According to rev-vdW-DF2, rhombohedral rubidium silver oxide (Rb11Ag3O5) [R3m] has a formation energy of -0.79 eV/atom.
According to r2SCAN+rVV10, RbGeTe2 [I-42m] has a formation energy of -0.56 eV/atom.